{"formula": "tetragonal Ge₂Sn₃ZnO₆", "sg": "P4mm", "case": "P = 2 GPa", "xc": "HSE06", "calculated band gap [eV]": 0.96}
{"formula": "trigonal Rb₂KCrI₆", "sg": "P3̄m1", "xc": "HSE06", "calculated band gap [eV]": 2.09}